Simulation summary

| Formula | Symmetry | Case | Theory | Remark | Result |
|---|---|---|---|---|---|
| Cs2MnCo2O4 | Cc | - | PBE+U | - | formation enthalpy -1.46 eV atom⁻¹ |
| Ag₅FCl₄ | I4/mmm, no. 139 | - | DFT-r2SCAN | - | computed bandgap 0.77 eV |
| CdZnBr₄ | - | sheet | DFT-PBEsol | - | CBM depth below vacuum 3.97 eV |
| NaZn2 | Fd-3m | at 2.5 GPa | DFT-PBEsol | - | V/N 17.1 A^3/atom |
| Hf₂CSi | Imm2, no. 44 | - | WC | - | computed bandgap 0.00 eV |
| Ba₄SbNbS₈ | C2/m, no. 12 | - | DFT-PBE | - | V/N 28.1 A^3/atom |
| tetragonal BaO2 | I4/mmm | +3% uniaxial strain along [110], other dimensions held | DFT-PBEsol | - | mean nearest-neighbor separation 1.878 Å; minimum distance from Ba to its nearest neighbors 2.669 Å; largest Ba–ligand distance in the first coordination shell 2.869 Å |
| CuPt-ordered Ga2PAs | R3m | +1% uniaxial strain along [11-20] | DFT-PBE | - | lattice constant c 19.46 Å; density ρ 4.552 g/cm^3; mean nearest-neighbor separation 2.411 Å; minimum distance from As to its nearest neighbors 2.455 Å; largest As–ligand distance in the first coordination shell 2.485 Å; average transverse strain -0.214 % |
| SnPBr | P3m1, no. 156 | at p = 2 GPa | DFT (LDA) | - | computed minimum direct band gap 1.072 eV |
| Mo₃Ag | P2/m, no. 10 | under uniaxial strain of +3% in the [100] direction, other dimensions fixed | PET-MAD-S 1.6 (machine-learned potential) | - | strain energy 12.73 meV per atom; uniaxial tensile stress (negative in compression) 8.099 GPa |
| Sn₃SiO₈ | Cmmm, no. 65 | under uniaxial strain of +3% in the [001] direction, other dimensions fixed | PW91 | doubtful: the gap is so narrow that the bands may be crossed or inverted | computed minimum direct band gap 0.029 eV |
| HfZrS₄ | P4̄m2, no. 115 | - | vdW-DF-C09 | - | harmonic mean of the directional hole effective masses 0.353 m₀ |